Calculated properties

[r2SCAN] amorphous InGaZnO4 of low density (5.53 g/cm³), O atom (bonded to 3 In and 1 Ga; 3.49 Å from the defect) at an O vacancy (charge 0; the missing O was bonded to 3 In and 1 Ga; nearest metals In at 1.5 Å, Ga at 1.8 Å, In at 2.6 Å, In at 2.7 Å and Ga at 3.2 Å) (remark: not checked against measurements; a learned potential made the glass; includes a lasting rearrangement of the glass; with the core hole its sign may differ): initial-state O 1s core-level binding energy shift relative to the O average in the defect-free film = 0.25 eV, initial-state chemical shift of the O 1s XPS binding energy from the same atom's defect-free value = 0.25 eV